Simulation summary

| formula | system | theory | remark | local cation–anion polar displacement normal to the interface at cation plane 2 [angstrom] | local cation–anion polar displacement normal to the interface at cation plane 3 [angstrom] | local cation–anion polar displacement normal to the interface at cation plane 4 [angstrom] | local cation–anion polar displacement normal to the interface at cation plane 5 [angstrom] | local cation–anion polar displacement normal to the interface at cation plane 6 [angstrom] | local cation–anion polar displacement normal to the interface at cation plane 7 [angstrom] |
|---|---|---|---|---|---|---|---|---|---|
| (001)-oriented polar orthorhombic Hf0.5Zr0.5O2 (space group Pca2_1) between short-circuited titanium-terminated TiN(111) electrodes | 8 cation planes thick, ordered alloy, rock-salt TiN strained to fit the film, abrupt single-domain model, polarization counted from cubic fluorite, with Ru in place of the metal of the electrode's first plane at its top interface, polarized away from the top interface, planes counted from the interface that the polarization points away from | r2SCAN+rVV10 | not checked against measurements; the film became distorted at an interface | 0.22 | 0.24 | 0.24 | 0.24 | 0.24 | 0.16 |
| W/o-Hf0.5Zr0.5O2/W stack in short circuit ((001)-oriented Pca2_1 film, (110)-oriented metal) | N = 8 cation planes, ordered solid solution, bcc W coherently strained to the film, abrupt single-domain slab, polarization measured from cubic Fm-3m fluorite, P along bottom→top, one O atom inserted between cation planes 7 and 8 from the bottom, one O per 79 Å² in-plane, neutral cell, planes indexed from the interface the polarization points away from | r2SCAN+rVV10 | not checked against measurements | 0.30 | 0.31 | 0.32 | 0.32 | 0.33 | 0.33 |